Within ωB97M-V/SMD//B3LYP-D4, H3O⁺-assisted cleavage of the Si–Ge bond by HF in water for the SiH2(GeH3)-GeH3 cluster model of SiGe (3 additional explicit water molecules, 1 M preassociated etchant, direct pathway without adduct formation) (remark: this method missed its lab check) is found to have an electronic energy of the reactant complex relative to the isolated reactants of -24.2 kJ/mol, an electronic energy of the transition state relative to the separated reactants (Si-F forms, Si-Ge breaks and 3 H transfers) of 59.8 kJ/mol and an E_elec(PC) rel. to isolated reactants of -90.4 kJ/mol.

single Al atom on freestanding pristine monolayer 1T-PtS2 was studied in r2SCAN+rVV10 (remark: this method missed its lab check), where its binding strength at the deepest site, measured from the isolated atom (positive if bound) equals 4.61 eV, its E_TS − E_free atom for penetration through the sheet equals -1.75 eV, its relative energy of the deepest site (zero: Al atom in its bulk) equals -0.87 eV and its energy relative to bulk Al at the transition state for passing through equals 1.99 eV.

AlRu (#221) (under (123)[11-1] shear, all other stress components relaxed) was studied in r²SCAN (remark: run without spin, though a magnetic state lies lower at the highest stress), where its relative volume change at 1.4% shear strain equals 0.0 %, its relative volume change at 3.5% shear strain equals 0.1 %, its relative volume change at 7% shear strain equals 0.2 %, its relative volume change at 10.5% shear strain equals 0.5 %, its relative volume change at 14% shear strain equals 1.0 % and its relative volume change at 17.5% shear strain equals 1.6 %.

chlorine transfer to the surface (SiH2Cl2* → SiH2Cl* + Cl*) on Si-terminated C54-TiSi2(111) with an initial Br adatom density of 8.8 nm⁻² (cell cross-section 1.36 nm^2) was studied in harmonic transition-state theory on RPBE//rev-vdW-DF2 (remark: the layer has a lower arrangement that the search missed; the surface itself rearranges; counts from the reactant's rearranged layer; the top may be too high, as its layer is in a higher form than the reactant's; the search may have missed a lower arrangement of the layer; may include a further rebuilding of the surface; the layer is metastable; only an estimate, as no saddle converged), where its log10 of the reactive uptake coefficient at 300 °C, excluding site blocking by the layer equals -40.6.

Within r2SCAN ΔSCF, a Ga atom (neighbours O at 1.85, 1.86 and 1.86 Å; H at 1.61 Å; nearest metal Ga at 3.08 Å; 1.61 Å from the defect) at an O vacancy holding one H (charge +1; as H on metal; the missing O was bonded to 1 In, 2 Ga and 1 Zn; nearest metals Ga at 2.0 Å, Ga at 2.2 Å, Zn at 2.2 Å, In at 2.6 Å and Ga at 2.9 Å) in amorphous 2:3:1 indium-gallium-zinc oxide (remark: not checked against measurements; a learned potential made the glass; includes a lasting rearrangement of the glass; without the cell's charged background, about 0.2 eV higher per unit of positive charge) is found to have a Ga 2p binding energy relative to the average for gallium in the defect-free film of 0.13 eV.

Within PBEsol, antipolar orthorhombic Pbca Hf0.5Zr0.5O2 with cation fractions of 3.12% indium and 3.12% tantalum (relaxed lattice parameters and positions (zero stress), one Hf15Zr15InTaO64 SQS, no configurational averaging) (remark: not checked against measurements) is found to have a min(a_pc, b_pc, c_pc) of 5.005 Å, a middle pseudocubic lattice parameter of 5.059 Å and a longest pseudocubic lattice parameter of 5.231 Å.

Within rev-vdW-DF2, Br in place of one Ti atom 2.2 Å below the Ti(0001) surface (remark: this method missed its lab check on pure metals; magnetic, but relaxed without spin) is found to have a substitution energy ΔE_sub (Br source: HBr gas minus 0.5 H2, Ti sink: solid Ti) of 0.91 eV and an energy change on moving the impurity to this site from an equivalent site 4.5 Å below the surface of 0.27 eV.

Within r2SCAN+rVV10//rev-vdW-DF2, the reaction SiCl2I2* → SiClI2* + Cl* on Si-terminated tetragonal WSi2(112) (remark: the same calculation in rev-vdW-DF2 missed its lab check; an adsorbate has partly split; further bonds break past the saddle) is found to have a forward activation barrier from the adsorbed reactant of 0.98 eV.

Within ωB97M-V//ωB97X-D3(BJ), gaseous TaCl2(OH) (name: dichloro(hydroxo)tantalum) (remark: a ground state's spin is unsure; spin-contaminated) is found to have a singlet–triplet electronic energy gap (E_T − E_S) of 0.14 eV.

L12 Al3Sc (Pm-3m) was studied in r²SCAN (remark: not checked against measurements), where its Sc s-orbital share of the PDOS at E_F equals 1 %, its Sc p-orbital share of the PDOS at E_F equals 1 %, its Sc d-state weight in the summed PDOS at E_F equals 44 %, its Al s-orbital share of the PDOS at E_F equals 7 %, its Al p-orbital share of the PDOS at E_F equals 44 % and its Al d-state weight in the summed PDOS at E_F equals 3 %.

A nickel interstitial defect in ZrB2 (#191) was studied in RPBE on r2SCAN geometries (remark: not checked against measurements; may not be converged with the cell's size; it pushes an atom of B off its site), where its heat of solution of Ni from bulk nickel equals 5.55 eV.

Interstitial F at the intrinsic stacking fault on (111) in Rh (#225) was studied in r²SCAN (remark: not checked against measurements), where its segregation energy for the most stable site in the planar fault, with negative values meaning binding equals -0.033 eV.

Within HSE06 on r2SCAN+rVV10 geometries, wurtzite-structure AlN containing 4.17 at.% magnesium and 4.17 at.% hafnium relative to total cations (0 GPa, one Al44Mg2Hf2N48 quasirandom supercell, lowest of the unconstrained ferroelectric switching paths found, 48 formula units) is found to have a computed energy gap (at the transition state) of 4.75 eV.

Ag on Ga's site in InGaZnO4 (P2/m) (with its cations ordered, in its lowest form at each charge) was studied in HSE06 (remark: not checked against measurements), where its relaxation volume in charge state 0 equals 6.6 Å³, its rate of change of formation energy with (001) in-plane biaxial tensile strain at charge 0 equals -161 meV/% and its strain coefficient of the formation energy for uniaxial stress along [100], tension positive, charge state q = 0 equals -46 meV/%.

Within r2SCAN-D4//ωB97X-D3(BJ), dissociative electron capture by gaseous Fe(C4H6)(CO)2 to form the Fe(C4H6)(CO)⁻ anion and neutral CO (ligand: butadiene) (remark: not checked against measurements; a ground state's spin is unsure) is found to have a thermochemical threshold at 0 K of 0.58 eV.

a free-standing (001) film of 6 cation layers cut from polar orthorhombic (Pca21) HfO2 (polar axis c, 1×2 cell, with 3 × (OH⁻ added on the positive face and H⁺ added on the negative face) per 52 Å² cell) was studied in HSE06 on r2SCAN+rVV10 geometries (remark: not checked against measurements; sensitive to the arrangement of H; the k-mesh can miss a band edge), where its ionization potential E_vac − E_VBM at the positively polarized surface equals 7.96 eV, its ionization potential of the negatively polarized surface equals 7.17 eV, its EA (positive polar face) equals 2.51 eV, its P− surface electron affinity equals 1.72 eV and its computed energy gap (counting any surface states) equals 5.45 eV.